Computed values

Zn<sub>6</sub>Y<sub>2</sub>Sr [P6/mmm, hexagonal] by DFT (r2SCAN) => Y 4d orbital occupancy per atom 2.6, mean energy of the filled yttrium 4d states measured from the Fermi level -1.78 eV, Zn 3d orbital occupancy per atom 10, mean energy of the filled zinc 3d states measured from the Fermi level -7.20 eV
Mn2CeI8 [C2/m] by r2SCAN+U+rVV10 => size of the spin moment per manganese atom with spin-orbit interaction included 4.49 μ_B